We ran MS2 on Co3IrSb4TeSe3 (No. 146) (remark: doubtful: it includes the strain energy of another functional's geometry) and found that its energy of mixing from Ir4Sb4TeSe3 and Co4Sb4TeSe3 in the R3 structure is -0.318 meV/atom.